Computed values

Task: estimate the B2GP-PLYP-D3(BJ)//ωB97X-D3(BJ) result for the gas-phase dissociation IrMe(CO)4 → IrMe(CO)3 + CO (remark: not checked against measurements).
Answer: bond strength (BDE, 0 K) 0.98 eV

Q: What does CCSD(T)//ωB97X-D3(BJ) give for the gas-phase dissociation SiMe2(NH2) → SiMe2 + NH2 (remark: not checked against measurements)?
A: The bond strength (BDE, 0 K) is 3.40 eV.

Task: estimate the r²SCAN-D4//ωB97X-D3(BJ) result for the gas-phase dissociation PHF → PH + F (remark: not checked against measurements).
Answer: bond strength (BDE, 0 K) 4.68 eV

Q: What does ωB97M-V//ωB97X-D3(BJ) give for the gas-phase dissociation SnCl3(OSiMe3) → SnCl3 + OSiMe3 (remark: not checked against measurements)?
A: The bond strength (BDE, 0 K) is 3.88 eV.

Task: estimate the CCSD(T)//ωB97X-D3(BJ) result for the gas-phase dissociation InMe2(SH) → InMe(SH) + CH3 (remark: not checked against measurements).
Answer: bond strength (BDE, 0 K) 2.69 eV

Q: What does PBE0-D3(BJ)//ωB97X-D3(BJ) give for the gas-phase dissociation AlMe(tBu) → Al(tBu) + CH3 (remark: not checked against measurements)?
A: The bond strength (BDE, 0 K) is 1.99 eV.

Q: What does CCSD(T)//ωB97X-D3(BJ) give for cleavage of the IrBr(CO)2–CO bond in gas-phase IrBr(CO)3 (remark: not checked against measurements)?
A: The bond strength (BDE, 0 K) is 1.45 eV.

Task: estimate the CCSD(T)//ωB97X-D3(BJ) result for the gas-phase dissociation Me2S2 → CH3SS + CH3 (parent molecule: dimethyl disulfide) (remark: not checked against measurements).
Answer: bond strength (BDE, 0 K) 2.46 eV

Q: What does CCSD(T)//ωB97X-D3(BJ) give for the gas-phase bond fission of GaFCl yielding GaCl + F (remark: not checked against measurements)?
A: The bond strength (BDE, 0 K) is 3.07 eV.

Task: estimate the CCSD(T)//ωB97X-D3(BJ) result for the gas-phase bond fission of YCl2Br yielding YCl2 + Br (remark: not checked against measurements).
Answer: bond strength (BDE, 0 K) 4.64 eV

Task: estimate the ωB97M-V//ωB97X-D3(BJ) result for the gas-phase dissociation nHexNH2 → NH2CH2CH2CH2CH2 + C2H5 (parent molecule: hexylamine) (remark: not checked against measurements).
Answer: bond strength (BDE, 0 K) 3.73 eV

Task: estimate the r²SCAN-D4//ωB97X-D3(BJ) result for the gas-phase bond fission of AsFCl2 yielding AsCl2 + F (remark: not checked against measurements).
Answer: bond strength (BDE, 0 K) 4.50 eV

Q: What does PBE0-D3(BJ)//ωB97X-D3(BJ) give for the Mg + O2CH dissociation channel of the isolated Mg(O2CH) molecule (remark: not checked against measurements)?
A: The bond strength (BDE, 0 K) is 3.63 eV.

Task: estimate the PBE0-D3(BJ)//ωB97X-D3(BJ) result for the gas-phase dissociation Zr(NMe2)2(OH)2 → Zr(NMe2)2(OH) + OH (remark: not checked against measurements).
Answer: bond strength (BDE, 0 K) 5.23 eV

Q: What does B2GP-PLYP-D3(BJ)//ωB97X-D3(BJ) give for the gas-phase dissociation c-C4F7 → c-C4F6 + F (parent molecule: heptafluorocyclobutyl radical) (remark: not checked against measurements)?
A: The bond strength (BDE, 0 K) is 2.18 eV.

Q: What does CCSD(T)//ωB97X-D3(BJ) give for cleavage of the Al(CF3)–CF3 bond in gas-phase Al(CF3)2 (remark: not checked against measurements)?
A: The bond strength (BDE, 0 K) is 1.56 eV.

Q: What does r²SCAN-D4//ωB97X-D3(BJ) give for the gas-phase bond fission of SiF2Br yielding SiFBr + F (remark: not checked against measurements)?
A: The bond strength (BDE, 0 K) is 4.86 eV.

Task: estimate the CCSD(T)//ωB97X-D3(BJ) result for the gas-phase dissociation InMe(nBu) → InMe + nBu (remark: not checked against measurements).
Answer: bond strength (BDE, 0 K) 0.89 eV

Task: estimate the CCSD(T)//ωB97X-D3(BJ) result for the gas-phase bond fission of AsO(OH)2 yielding As(OH)2 + O (remark: not checked against measurements).
Answer: bond strength (BDE, 0 K) 3.64 eV

Q: What does ωB97M-V//ωB97X-D3(BJ) give for the gas-phase dissociation GeMe3(NMe2) → GeMe2(NMe2) + CH3 (remark: not checked against measurements)?
A: The bond strength (BDE, 0 K) is 3.30 eV.

Task: estimate the PBE0-D3(BJ)//ωB97X-D3(BJ) result for the gas-phase dissociation As(O)H → AsH + O (remark: not checked against measurements).
Answer: bond strength (BDE, 0 K) 4.41 eV

Task: estimate the PBE0-D3(BJ)//ωB97X-D3(BJ) result for the gas-phase dissociation MgH(OiPr) → Mg(OiPr) + H (remark: not checked against measurements).
Answer: bond strength (BDE, 0 K) 2.76 eV

Q: What does B2GP-PLYP-D3(BJ)//ωB97X-D3(BJ) give for the gas-phase dissociation Zr(OMe)4(CO) → Zr(OMe)4 + CO (remark: not checked against measurements)?
A: The bond strength (BDE, 0 K) is 0.10 eV.

Q: What does B2GP-PLYP-D3(BJ)//ωB97X-D3(BJ) give for vapor-phase C4F10 splitting into two neutral C2F5 species (parent molecule: decafluorobutane) (remark: not checked against measurements)?
A: The bond strength (BDE, 0 K) is 3.59 eV.

Task: estimate the B2GP-PLYP-D3(BJ)//ωB97X-D3(BJ) result for the gas-phase bond fission of SiCl2BrI yielding SiClBrI + Cl (remark: not checked against measurements).
Answer: bond strength (BDE, 0 K) 4.40 eV

Q: What does ωB97M-V//ωB97X-D3(BJ) give for the gas-phase bond fission of NiClBr yielding NiBr + Cl (remark: not checked against measurements)?
A: The bond strength (BDE, 0 K) is 3.65 eV.

Q: What does ωB97M-V//ωB97X-D3(BJ) give for the gas-phase dissociation CF3CH=CF2 → CF2=CH + CF3 (parent molecule: 1,1,3,3,3-pentafluoropropene) (remark: not checked against measurements)?
A: The bond strength (BDE, 0 K) is 4.84 eV.

Q: What does ωB97M-V//ωB97X-D3(BJ) give for the gas-phase bond fission of AlOBr yielding AlO + Br (remark: not checked against measurements)?
A: The bond strength (BDE, 0 K) is 3.63 eV.

Q: What does PBE0-D3(BJ)//ωB97X-D3(BJ) give for cleavage of the Ru(PF3)2–PF3 bond in gas-phase Ru(PF3)3 (remark: not checked against measurements; a ground state's spin is unsure)?
A: The bond strength (BDE, 0 K) is 1.70 eV.

Q: What does r²SCAN-D4//ωB97X-D3(BJ) give for the gas-phase dissociation Al(SiMe3)Cl2 → Al(SiMe3)Cl + Cl (remark: not checked against measurements)?
A: The bond strength (BDE, 0 K) is 4.94 eV.

Q: What does PBE0-D3(BJ)//ωB97X-D3(BJ) give for the gas-phase bond fission of RuI2(CO)4 yielding RuI(CO)4 + I (remark: not checked against measurements)?
A: The bond strength (BDE, 0 K) is 2.15 eV.

Q: What does PBE0-D3(BJ)//ωB97X-D3(BJ) give for the gas-phase bond fission of FeCl3 yielding FeCl2 + Cl (remark: not checked against measurements)?
A: The bond strength (BDE, 0 K) is 2.39 eV.